Within HISS, the (010) surface of Cu2SnS3 (Fdd2) (5.7 Å film) is found to have a calculated Eg of 1.10 eV.
The (11-20) surface of Ag2Cu4Al (R3m) (6.8 Å film) was studied in r²SCAN+D3(BJ)-ATM, where its calculated Eg equals 0.00 eV.
Within DFT-PBEsol, the (10-11) surface of Pd4Ag (R-3m) (4.8 Å film) is found to have a calculated Eg of 0.00 eV.
Within rVV10, tetragonal Np₂Ni₂In (P4/mbm) (remark: not the ground state) is found to have a calculated Eg of 0.00 eV.
A (101̄0) slab of hexagonal MnNi₅ (P6̄2m) (film 3.7 angstroms in thickness) was studied in DFT-HSE06, where its calculated Eg equals 0.00 eV.
A (110) slab of monoclinic Ba₂Nb₂O₇ (C2/m) (film 18.6 angstroms in thickness) was studied in DFT-HSE06, where its calculated Eg equals 5.58 eV.
Within M08-SO, trigonal Cs₂AgCoCl₆ (P3̄m1) is found to have a calculated Eg of 5.85 eV.
Within r²SCAN+D3(BJ), a two-dimensional crystal of monoclinic scandium tantalate (P2/m) (2-layer slab) is found to have a calculated Eg of 4.02 eV.
Within r²SCAN+D3(BJ), the (001) surface of Sc2S3 (Fddd) (21.8 Å film) is found to have a calculated Eg of 1.45 eV. Measurements on bulk Sc2S3 (Fddd) find a band gap of 2.8 eV.
Within DFT-HSE06, a (101̄0) slab of rhombohedral AcOH (R3̄m) (film 4.8 angstroms in thickness) is found to have a calculated Eg of 2.39 eV.
K2NaCdF6 (I4/m) was studied in HISS, where its calculated Eg equals 0.00 eV.
Within WC, tetragonal Sc₂FePd (P4/mmm) is found to have a calculated Eg of 0.00 eV.